| Formula | System | Functional | Remark | Initial-state C 1s core-level binding energy shift relative to the pristine crystal for an atom 2.4 Å from the defect center [eV] | Initial-state C 1s BE shift vs. the perfect crystal (avg. of 2 atoms, 2.5 Å from defect center) [eV] | Initial-state Si 2p core-level binding energy shift relative to the pristine crystal for an atom 2.5 Å from the defect center [eV] | Initial-state Si 2p core-level binding energy shift relative to the pristine crystal for an atom 2.6 Å from the defect center [eV] | Initial-state Si 2p core-level binding energy shift relative to the pristine crystal for an atom 3.0 Å from the defect center [eV] | Initial-state C 1s core-level binding energy shift relative to the pristine crystal for an atom 3.1 Å from the defect center [eV] |
|---|---|---|---|---|---|---|---|---|---|
| 4H-silicon carbide | F replacing C complexed with Ga replacing Si, 4H polytype, charge +2, on the Si site with 4 C at 1.89 to 1.90 Å and the C site with 4 Si at 1.89 Å | r2SCAN | such values missed their lab check | 0.50 | 0.53 | 1.84 | 1.85 | 1.76 | 0.92 |